Simulation summary

An In atom (with a share of the trapped electrons; neighbours O at 2.20, 2.27 and 2.35 Å; nearest metal Zn at 2.88 Å; 3.05 Å from the defect) at interstitial H (charge -1; as a hydroxyl; nearest metals Ga at 2.4 Å, Zn at 2.5 Å, In at 3.1 Å, Ga at 3.4 Å and Zn at 3.7 Å) in amorphous In-Ga-Zn oxide (In:Ga:Zn = 1:3:2) was studied in LAK ΔSCF on r2SCAN geometries (remark: not checked against measurements; a learned potential made the glass; it may ionize in a larger cell; metals trap two of the electrons, and in HSE06 such forms are almost never as stable as charge +1; without the cell's charged background, about 0.2 eV higher per unit of positive charge), where its core-electron binding energy shift ΔCEBE of In 3d from the In mean in the defect-free film equals -0.87 eV.
Within DFT-PBEsol, adsorbed Ag cluster of size n = 5 on Al(111) (non-reacted adsorption configuration) (remark: the same calculation in r2SCAN+rVV10 missed its lab check) is found to have an energy of the heaped or upright form less the flat-lying form of 0.58 eV.
Within DFT-HSE06, an interstitial O2 molecule in amorphous In-Ga oxide (In:Ga = 1:1) (at a site beside a void where it rests at charge 0 as a triplet O2 molecule, with O bonded to no metal, and O bonded to no metal) (remark: a learned potential made the glass; not checked against measurements, and a related check on crystals missed; one site in one model) is found to have a (0/-2) thermodynamic transition level below the conduction band edge of 0.10 eV, a (0/-1) thermodynamic transition level below the conduction band edge of 0.39 eV and a (-1/-2) thermodynamic transition level below the conduction band edge of -0.20 eV.
Within HSE06 (partly with r2SCAN force constants) + T-matrix and Boltzmann transport, Ru on C's site in 4H-SiC (space group P63mc) (4H polytype, quasi-cubic (k) C site, neutral, averaged over directions) (remark: the same calculation in r2SCAN missed its lab check; from a small supercell, whose images affect the defect strongly; rough, as it relaxed to another structure than r2SCAN's; that move may be an artifact of one k-point) is found to have a lattice thermal conductivity at room temperature for a defect concentration of 1 × 10¹⁷ cm⁻³ of 466 W m-1 K-1, a lattice thermal conductivity at room temperature for a defect concentration of 1 × 10¹⁸ cm⁻³ of 427 W m-1 K-1, a lattice thermal conductivity at room temperature for a defect concentration of 1 × 10¹⁹ cm⁻³ of 306 W m-1 K-1 and a κ_L at room temperature with 1 × 10²⁰ defects/cm³ of 141 W m-1 K-1.
aqueous Ge-O scission with HF2⁻ as the etching species (Ge(OH)3-OGe(OH)3 cluster for GeO2) (plus 3 explicit H2O, etchant conc. 1 M, proceeding associatively) was studied in r2SCAN-D4/SMD//B3LYP-D4 (remark: this method missed its lab check), where its largest free energy barrier at 25 °C measured from the reactants or any preceding minimum equals 18.3 kJ mol⁻¹ and its log10 of the pseudo-first-order Eyring rate constant per bond in s⁻¹ at 25 °C and 1 mol/L etchant equals 9.6.
Within r2SCAN-D4//ωB97X-D3(BJ), the gas-phase dissociation SnHMe2 → SnMe2 + H (remark: not checked against measurements) is found to have a ΔE_diss(0 K) of 2.04 eV.
Within DFT-PBEsol, polar orthorhombic (Pca21) ZrO2 with Ge on 9.38% of the cation sites (no applied stress, random alloy modelled by one Zr29Ge3O64 SQS, single-domain, axis convention: 1 the longest axis, 3 parallel to P on the fluorite-referenced branch) (remark: not checked against measurements) is found to have an elastic tensor component C11 of 283 GPa, an elastic tensor component C22 of 362 GPa, an elastic tensor component C33 of 374 GPa, an elastic tensor component C23 of 136 GPa, an elastic tensor component C13 of 101 GPa and an elastic tensor component C12 of 118 GPa.
An O atom (bonded to 2 Ga and 1 Zn; 3.20 Å from the defect) at interstitial H (charge +1; as a hydroxyl; nearest metals Ga at 2.3 Å, Ga at 2.4 Å, Zn at 2.4 Å, Ga at 2.7 Å and Ga at 2.8 Å) in amorphous Ga-Zn oxide (Ga:Zn = 5:1) was studied in LAK on r2SCAN geometries (remark: such values missed their lab check; a learned potential made the glass), where its ¹⁷O quadrupole coupling constant (C_Q) equals 5.15 MHz.
A Ga atom (neighbours O at 1.78, 1.80 and 1.82 Å; nearest metal Ga at 2.55 Å; 1.87 Å from the defect) at an O vacancy (charge +1; the missing O was bonded to 3 Ga; nearest metals Ga at 1.9 Å, Ga at 1.9 Å, Ga at 2.2 Å, Ga at 2.9 Å and Zn at 3.4 Å) in amorphous InGaZnO4 (cooled at 3 K/ps) was studied in LAK on r2SCAN geometries (remark: not checked against measurements; a learned potential made the glass; the isotropic part lacks core polarization; this form is never the stable one in HSE06), where its ⁶⁹Ga isotropic hyperfine coupling constant equals 198 MHz, its smallest-magnitude ⁶⁹Ga A-tensor principal value equals 140 MHz, its gallium-69 principal hyperfine parameter A of intermediate magnitude equals 150 MHz and its ⁶⁹Ga hyperfine tensor eigenvalue of greatest magnitude equals 305 MHz.
An ordered monolayer of the phosphonic acid C11H26NO3P (R-PO(OH)2 → RPO3H* + ½ H2, R = 11-aminoundecyl) on clean Ru(0001) (molecular coverage 3.97 nm⁻², 1 per periodic cell) was studied in rev-vdW-DF2 (remark: this kind of calculation missed its lab check), where its monolayer height, measured from the uncoated surface's highest atom to the molecules' highest atom with H omitted equals 13.6 Å.
gaseous GaF2Cl (name: chlorodifluorogallium) was studied in ωB97M-V//ωB97X-D3(BJ), where its Cl 3p contribution to the orbital from which the electron is removed in vertical ionisation equals 93 %, its F 2p contribution to the orbital from which the electron is removed in vertical ionisation equals 4 % and its root-mean-square (RMS) radius of the orbital from which the electron is removed in vertical ionization equals 1.3 Å.
Within ωB97M-V/SMD//B3LYP-D4 with no outer waters, the aqueous conversion of [V(NH3)(H2O)5]³⁺ (octahedral, triplet) to [V(NH3)(H2O)6]³⁺ (capped octahedral, triplet) (stoichiometry completed with H₂O(l)) (remark: not checked against measurements) is found to have a ΔG⦵ at 25 °C of 31.5 kJ mol⁻¹.
Within LC-ωPBE-D3(BJ)/SMD//B3LYP-D4 with no outer waters, the aqueous conversion of [In(C2O4)(OH)(H2O)3] (octahedral, singlet, ligand bound by 2 carboxyl O) to [In(C2O4)(OH)(H2O)4] (pentagonal bipyramidal, singlet, ligand bound by 2 carboxyl O) (balanced by liquid water; ligand, in any protonation state: oxalate) (remark: not checked against measurements) is found to have a ΔG⦵ at 25 °C of 22.5 kJ mol⁻¹.
Within B2GP-PLYP-D3(BJ)//ωB97X-D3(BJ), the gas-phase dissociative ionization e⁻ + ZrCpF2 → ZrF2 + Cp⁺ + 2 e⁻ (remark: not checked against measurements; a ground state's spin is unsure) is found to have a 0 K thermochemical threshold energy of 12.99 eV.
Within ωB97X-D3(BJ), the formation of atomic Cu and SiH3Cl from CuCl and SiH3 by gas-phase abstraction is found to have a S(TS) − S(separated reactants) at 298 K and 1 bar on the doublet spin surface of -129.4 J/(mol K) and a vibrational zero-point component of Δ‡H on the doublet PES referenced to the separated reactants of 8.7 kJ mol⁻¹.
Within ωB97M-V//ωB97X-D3(BJ), gaseous Mo(NH2) (name: amidomolybdenum) (remark: a structure keeps a stray imaginary mode) is found to have a Mo 4d contribution to the orbital from which the electron is removed in vertical ionisation of 50 %, a N 2p contribution to the orbital from which the electron is removed in vertical ionisation of 43 %, a hole-orbital weight outside the occupied free-atom shells (vertical ionization) of 7 % and a root-mean-square (RMS) radius of the orbital from which the electron is removed in vertical ionization of 1.7 Å.